BeHg2ZnSeTe3 [Pm] was studied in B1WC (remark: doubtful: it includes the strain energy of another functional's geometry), where its alloy formation enthalpy from the Pmm2 parent compounds Hg3ZnSeTe3 and Be3ZnSeTe3 equals 9.703 meV per atom.